Simulation summary

compound; system; method; average volume per cation in the transition-state structure [Å³]; c/a at the transition state; calculated energy gap (at the transition state) [eV]
wurtzite GaN co-doped with Zn (16.7% of cation sites) and Si (16.7% of cation sites); 0 GPa, one Ga32Zn8Si8N48 quasirandom supercell, spatially uniform +P to −P switching through P6_3/mmc; r2SCAN+rVV10; 21.54; 1.416; 1.6